DFT results

Ba6Lu2Mo3O18 (space group R-3m) by r2SCAN => formation energy -3.0 eV/atom